Calculations on tetragonal Cu₂FeGa₄ in I4/mmm, tetragonal (-3% biaxial strain in (100), no Poisson relaxation) with HSE06 hybrid DFT yield a theoretical band-gap energy of 0.0 eV. Calculations on Au2AgZn4 in R-3m (on the lattice of Au2CuZn4) with r2SCAN meta-GGA yield a phonon-limited in-plane resistivity ρab at room temperature of 6.552 μΩ·cm, a c-axis ρe-ph at room temperature of 11.61 μΩ·cm, an electron-phonon mass enhancement parameter λ of 0.379 and an average distance an electron travels between collisions at room temperature of 15.55 nm. Calculations on tetragonal CuHfNbTi in P4mm, tetragonal with vdW-DF3-opt1 yield a mean density of states in a window of roughly ±0.2 eV centred on EF of 1.113 states/eV per atom and an average electron speed at the Fermi level of 3.303 10⁵ m/s. With r²SCAN+rVV10, we obtain for monoclinic CoCu₁₀Ni in C2/m, monoclinic a net magnetization of 0.2 μB/atom. Calculations on monoclinic Br₄GaI₂MgTl in C2, monoclinic with AM05 yield an electron band mass of 0.88 mₑ. With r2SCAN meta-GGA, we obtain for triclinic CuMo₄ in P-1, triclinic a cell length a of 3.181 Å, a lattice constant b of 5.104 Å, a unit-cell parameter c of 5.112 Å, a ρ_calc of 9.908 g/cm3, an average nearest-neighbor distance of 2.636 Å and a mean bond length at the Cu site for 14-fold coordination of 2.871 Å. With r2SCAN meta-GGA, we obtain for trigonal Al₃AsGaN₃ in P3m1, trigonal (-0.8% (0001) biaxial strain) a cell volume per atom of 13 Å^3/atom. With HSE06 hybrid DFT, we obtain for tetragonal Ag₄Te₄Ti in I-42m, tetragonal an elastic stiffness constant C13 of 27.67 GPa, an elastic stiffness constant C33 of 46.70 GPa, an elastic stiffness constant C44 of 12.31 GPa, a Poisson's ratio νH in the Hill approximation of 0.335, a polycrystalline longitudinal sound velocity of 2.907 km/s and a vt (polycrystal) of 1.448 km/s.